DFT results

rVV10 run on Sc5Si3 [P6_3/mcm], substitutional In impurity at the Sc site (8-fold site), 1 out of 30 (remark: doubtful: it includes the strain energy of another functional's geometry) finished: substitution energy = 1.8 eV
PET-OMat-S (machine-learned potential) run on La2BiO2 [I4/mmm], Re substituting for Bi, 1 in 5 finished: substitution energy = 5.3 eV
DFT (PBEsol) run on Hf2NiP [P-1], substitutional As impurity at the P site, 1 out of 8 finished: substitution energy = 0.8 eV
DFT (PBEsol) run on LiNbTe2 [P6_3/mmc], substitutional Ti impurity at the Nb site, 1 out of 8 finished: substitution energy = -0.5 eV
SevenNet-0 (machine-learned potential) run on TiRh2Ni [P4/mmm], Pd substituting for Ni, 1 in 8 finished: substitution energy = -0.2 eV
r2SCAN meta-GGA run on calcium tin oxide [R-3], substitutional Ag impurity at the Ca site, 1 out of 8 finished: substitution energy = 7.4 eV
DFT (PBEsol) run on yttrium indate [P6_3cm], substitutional Fe impurity at the In site, 1 out of 6 finished: substitution energy = 1.0 eV
DFT-LDA run on MAX-phase Ti2GaC, substitutional Ag impurity at the Ti site, 1 out of 16 (remark: doubtful: it includes the strain energy of another functional's geometry) finished: substitution energy = 4.1 eV
DFT-LDA run on In2Al2BAs5 [R3m], substitutional Hf impurity at the In site (site 2 of 2), 1 out of 8 (remark: doubtful: it includes the strain energy of another functional's geometry) finished: substitution energy = 0.2 eV
rVV10 run on Zr3Se2Te4 [P-3m1], substitutional Sn impurity at the Zr site (next to 6 Te), 1 out of 12 finished: substitution energy = 2.9 eV
PET-MAD-S 1.6 (machine-learned potential) run on Sc2ZrN3 [P-3m1], substitutional Ti impurity at the Zr site, 1 out of 4 finished: substitution energy = 0.2 eV
r2SCAN meta-GGA run on ordered Ta0.5Nb0.5VO3 [R3], substitutional W impurity at the vanadium site (site 1 of 2), 1 out of 8 finished: substitution energy = 3.2 eV
PET-OMat-S+D3(BJ) (machine-learned potential) run on zirconium triselenide [P2_1/m], substitutional Li impurity at the Se site (site 2 of 3), 1 out of 24 finished: substitution energy = -1.0 eV
r2SCAN+rVV10 run on TaNbCo3Al3 [P4mm], substitutional Ni impurity at the Co site (next to 4 Al, 4 Co and 4 Ta), 1 out of 12 (remark: doubtful: it includes the strain energy of another functional's geometry) finished: substitution energy = -0.3 eV
rMS-RPBEl run on MoSn3S4Te4 [Cm], substitutional Se impurity at the Te site (4-fold site), 1 out of 8 (remark: doubtful: it includes the strain energy of another functional's geometry) finished: substitution energy = -0.5 eV
r2SCAN+D3(BJ)-ATM+SOC run on Ba3Pd4Zn4 [I-42m], substitutional In impurity at the Zn site, 1 out of 12 (remark: doubtful: it includes the strain energy of another functional's geometry) finished: substitution energy = -0.3 eV
DFT (PBEsol) run on EuRhAl4Si2 [P4/mmm], substitutional Ru impurity at the Rh site, 1 out of 4 finished: substitution energy = 0.8 eV
r2SCAN+rVV10 run on LaNiP [P63/mmc], Pd substituting for Ni, 1 in 12 finished: substitution energy = -0.4 eV
DFT-LDA run on cubic antiperovskite Ca3GeO [Pm-3m], Ba substituting for Ca, 1 in 21 (remark: doubtful: it includes the strain energy of another functional's geometry) finished: substitution energy = 1.1 eV
r2SCAN meta-GGA run on r-TiAl2, substitutional Hg impurity at the Al site (next to 6 Al and 6 Ti), 1 out of 16 finished: substitution energy = 0.9 eV
DFT (PBEsol) run on ZrNi6Si4 [P-6m2], substitutional Ga impurity at the Si site (6-fold site), 1 out of 12 finished: substitution energy = 0.7 eV
r2SCAN meta-GGA run on Ni5B3 [Fmmm], substitutional Zn impurity at the Ni site (4-fold site), 1 out of 20 finished: substitution energy = 1.1 eV
PET-MAD-S 1.6 (machine-learned potential) run on Al3B2P4As [Cm], substitutional Ge impurity at the Al site (next to 1 As and 3 P), 1 out of 21 (remark: doubtful: the cell isn't fully relaxed) finished: substitution energy = 1.0 eV
PET-OMAD-S+D3(BJ) (machine-learned potential) run on cadmium silicon diphosphide [I-42d], substitutional Sb impurity at the P site, 1 out of 16 finished: substitution energy = 1.0 eV
HSE06+D3(BJ) run on Pd3NiSe8 [C2/m], substitutional S impurity at the Se site (site 2 of 3), 1 out of 24 finished: substitution energy = 0.1 eV
vdW-DF run on In2Ti2O7 [C2/m], substitutional H impurity at the O site (2-fold site), 1 out of 21 (remark: doubtful: it includes the strain energy of another functional's geometry) finished: substitution energy = 5.1 eV
r2SCAN+rVV10 run on Zn3Ga2Ge3N8 [P-4], substitutional C impurity at the N site (next to 1 Ga, 2 Ge and 1 Zn), 1 out of 16 (remark: doubtful: it includes the strain energy of another functional's geometry) finished: substitution energy = 2.9 eV
HSE06 hybrid DFT run on ZnAl2GeN4 [I-42m], substitutional Bi impurity at the Zn site, 1 out of 5 finished: substitution energy = 6.6 eV
PET-OMat-S (machine-learned potential) run on ordered AlP0.75As0.25 [P3m1], substitutional Si impurity at the As site, 1 out of 4 finished: substitution energy = 1.9 eV
DFT-LDA run on pyrite-type SiN2, substitutional Cr impurity at the Si site, 1 out of 16 (remark: doubtful: it includes the strain energy of another functional's geometry) finished: substitution energy = 3.2 eV
DFT (PBEsol) run on α-niobium subcarbide [Pnma], substitutional W impurity at the Nb site (site 2 of 2), 1 out of 16 finished: substitution energy = 0.4 eV
HSE06 hybrid DFT run on NiAs-type aluminium arsenide [P6_3/mmc], substitutional Bi impurity at the Al site, 1 out of 18 (remark: doubtful: it includes the strain energy of another functional's geometry) finished: substitution energy = 1.9 eV